formula; space group; method; result
As1 Ga6 In1 Sb6; Cm; HSE; computed gap between filled and empty levels 0.068 eV
In2 S1 Si1; P-4m2; HSE; bulk modulus 54 GPa